- Ni3PdAl4 [R3]: RPA@r2SCAN ΔE_mix vs. P213 PdAl and P213 NiAl 8.319 meV atom⁻¹